According to r2SCAN, La2PdPt6B (R-3m) has a computed band-gap energy (incl. SOC) of 0.00 eV.
At the HSE06 level, AgSbTe2 (P4/mmm) shows a computed band-gap energy (incl. SOC) of 0.00 eV. As measured, AgSbTe2 (Fm-3m) has a band gap of 0.01 eV (very narrow gap, indirect).
According to HSE06, AgIn4SbSe8 (R3m, rhombohedral) has a computed band-gap energy (incl. SOC) of 0.00 eV.
According to r2SCAN, Sr2Pd3PtSn4 (P-4m2, tetragonal) has a computed band-gap energy (incl. SOC) of 0.00 eV.
At the r2SCAN level, TlCu3S3 (Pm-3n, cubic) shows a computed band-gap energy (incl. SOC) of 0.00 eV.
At the r2SCAN level, PtAg4Au (C2/m) shows a computed band-gap energy (incl. SOC) of 0.00 eV.
According to HSE06, Y5RhTe4 (I4/mmm, tetragonal) has a computed band-gap energy (incl. SOC) of 0.00 eV.
At the r2SCAN level, Ba8RhAu2In (P2/m, monoclinic) shows a computed band-gap energy (incl. SOC) of 0.00 eV.
At the HSE06 level, Sr2Pd3PtSb4 (P-4m2, tetragonal) shows a computed band-gap energy (incl. SOC) of 0.00 eV.
According to r2SCAN, Rh5Ir2Pt5 (C2/m, monoclinic) has a computed band-gap energy (incl. SOC) of 0.00 eV.
At the r2SCAN level, Ta2Ru5Ge (Pbam, orthorhombic) shows a computed band-gap energy (incl. SOC) of 0.00 eV.
According to r2SCAN, Au3Sn2Sb (C2/c, monoclinic) has a computed band-gap energy (incl. SOC) of 0.00 eV.
At the HSE06 level, Au4InSn2Bi (I4/mmm, tetragonal) shows a computed band-gap energy (incl. SOC) of 0.00 eV.
At the r2SCAN+rVV10 level, BaBiAs (C2/m) shows a computed band-gap energy (incl. SOC) of 0.00 eV.
According to r2SCAN, Nb2PtAl3 (P63/mmc) has a computed band-gap energy (incl. SOC) of 0.00 eV.
According to HSE06, Pd5GaBi (P4/mmm, tetragonal) has a computed band-gap energy (incl. SOC) of 0.00 eV.
According to HSE06, K4Sm3TbTe8 (R-3m, rhombohedral) (remark: 4f levels left out) has a computed band-gap energy (incl. SOC) of 1.56 eV.
At the r2SCAN level, Pd14PtIn (Amm2, orthorhombic) shows a computed band-gap energy (incl. SOC) of 0.00 eV.
At the HSE06 level, Ca3PdBi3 (C2/m) shows a computed band-gap energy (incl. SOC) of 0.00 eV.
According to r2SCAN, Ni7Pt5 (P1) has a computed band-gap energy (incl. SOC) of 0.00 eV.
At the r2SCAN level, YMgGaSn (Pmmm, orthorhombic) shows a computed band-gap energy (incl. SOC) of 0.00 eV.
According to r2SCAN, Mg14GaSb (P-6m2, hexagonal) has a computed band-gap energy (incl. SOC) of 0.00 eV.
At the r2SCAN level, Au3Ga (I4/mcm, tetragonal) shows a computed band-gap energy (incl. SOC) of 0.00 eV.
At the r2SCAN level, Pt5Te4 (P21/c) shows a computed band-gap energy (incl. SOC) of 0.00 eV.
At the r2SCAN level, Ni5Pd4Pt (P4/mmm, tetragonal) shows a computed band-gap energy (incl. SOC) of 0.00 eV.
At the r2SCAN level, Tl3NpV2S6 (C2/m, monoclinic) shows a computed band-gap energy (incl. SOC) of 0.00 eV.
According to r2SCAN, FePd6Pt (P4/mmm, tetragonal) has a computed band-gap energy (incl. SOC) of 0.00 eV.
At the r2SCAN level, V2W3Mo4 (P-3m1, trigonal) shows a computed band-gap energy (incl. SOC) of 0.00 eV.
According to r2SCAN, Ra2Cr2OSe2F2 (I4/mmm, tetragonal) has a computed band-gap energy (incl. SOC) of 0.00 eV.
According to r2SCAN, K4YNp3O12 (Im-3m, cubic) has a computed band-gap energy (incl. SOC) of 0.00 eV.
According to r2SCAN+rVV10, Na4La3BiS8 (R-3m) has a computed band-gap energy (incl. SOC) of 2.39 eV.
At the r2SCAN level, Y10IrAl3 (P63/mmc, hexagonal) shows a computed band-gap energy (incl. SOC) of 0.00 eV.